Simulation summary

[DFT-PBEsol] BaAu2GeTe4 (I222, No. 23) (remark: doubtful: it relaxed to a cell whose proportions differ from the given one's by over 8%): computed band gap = 0.00 eV
[GW (G0W0 from PBEsol)] C2Br4S2 (P21/c), on the lattice of C2Cl4S2: computed band gap = 3.81 eV
[BLYP] RhCuAg4 (Pmmm, No. 47): computed band gap = 0.00 eV
[GW (G0W0 from HSE06)] VPO5 (P4/nmm, No. 129): computed band gap = 4.10 eV
[HISS+SOC] Hf2PdNi3Al2 (P-4m2, No. 115): computed band gap = 0.00 eV
[DFT-HSE06] Mg2Cu3Zn3 (Amm2, No. 38): computed band gap = 0.00 eV
[DFT-HSE06] PdSe6Br2 (P-1): computed band gap = 1.62 eV
[r²SCAN+D3(BJ)-ATM] Sc6AlGaSi4 (C2/m, No. 12): computed band gap = 0.00 eV